Zr$_2$C (space group C2/m) | DFT-HSE06 | mean density of states in a window of roughly ±0.4 eV centred on E$_F$: 0.450 states/eV per atom